Task: estimate the r2SCAN+rVV10 result for a Pb2HgO2Cl2(0 0 1) slab (C2/m).
Answer: semilocal electron affinity 3.46 eV and semilocal ionisation energy 6.01 eV

Task: estimate the r2SCAN+rVV10 result for a K2CdI2F2(0 0 1) slab (I4/mmm).
Answer: semilocal electron affinity 3.46 eV and semilocal ionisation energy 6.57 eV

Q: What does r2SCAN+rVV10 give for the (1 1 0) facet of magnesium indium selenide (MgIn2Se4) (Imma)?
A: The semilocal electron affinity is 5.25 eV and the semilocal ionisation energy is 6.04 eV.

Task: estimate the r2SCAN+rVV10 result for the (1 0 0) facet of lithium indium oxide (LiInO2) (I4_1/amd).
Answer: semilocal electron affinity 3.13 eV and semilocal ionisation energy 5.71 eV

Q: What does r2SCAN+rVV10 give for a hexagonal InGaO3(10-10) slab?
A: The semilocal electron affinity is 4.38 eV and the semilocal ionisation energy is 6.61 eV.

Q: What does r2SCAN+rVV10 give for the (0 0 1) facet of cadmium pyroantimonate (Cd2Sb2O7) (Imma)?
A: The semilocal electron affinity is 4.75 eV and the semilocal ionisation energy is 6.29 eV.

Q: What does r2SCAN+rVV10 give for a RbInCl2F2(0 0 1) slab (P4/mmm)?
A: The semilocal electron affinity is 3.50 eV and the semilocal ionisation energy is 7.58 eV.

Q: What does r2SCAN+rVV10 give for a TlAs4O6I(0001) slab (P6/mmm)?
A: The semilocal electron affinity is 3.16 eV and the semilocal ionisation energy is 6.20 eV.

Task: estimate the r2SCAN+rVV10 result for the (110) surface of US2O9 (P-1).
Answer: semilocal electron affinity 6.24 eV and semilocal ionisation energy 9.01 eV

Q: What does r2SCAN+rVV10 give for the (10-11) surface of Hg3SiO2F6 (P-3m1)?
A: The semilocal electron affinity is 5.98 eV and the semilocal ionisation energy is 8.44 eV.

Task: estimate the r2SCAN+rVV10 result for the (100) surface of WO2Cl2 (Pmc21).
Answer: semilocal electron affinity 5.83 eV and semilocal ionisation energy 8.34 eV

Q: What does r2SCAN+rVV10 give for a Sr5ZrTi4O15(01-12) slab (R-3m)?
A: The semilocal electron affinity is 3.51 eV and the semilocal ionisation energy is 5.96 eV.

Q: What does r2SCAN+rVV10 give for a PbCd2F6(11-20) slab (P-31m)?
A: The semilocal electron affinity is 3.23 eV and the semilocal ionisation energy is 7.04 eV.

Q: What does r2SCAN+rVV10 give for the (010) surface of YInF6 (P21/m)?
A: The semilocal electron affinity is 4.23 eV and the semilocal ionisation energy is 9.80 eV.

Q: What does r2SCAN+rVV10 give for a BiCuW2O8(0 0 1) slab (P-1)?
A: The semilocal electron affinity is 3.28 eV and the semilocal ionisation energy is 4.56 eV.

Q: What does r2SCAN give for a B3 beryllium sulphide(1 1 0) slab?
A: The semilocal electron affinity is 3.13 eV and the semilocal ionisation energy is 6.70 eV.